Calculated properties

Compound, Symmetry, System, Theory, Deformation potential constant E1 for electrons [eV]
hexagonal MgTe, "P63/mmc, #194", "temperature: 900, bands: hse06, carriers: electrons, doping: 19", "strained cells' levels (r2SCAN, without spin-orbit coupling)", 1.4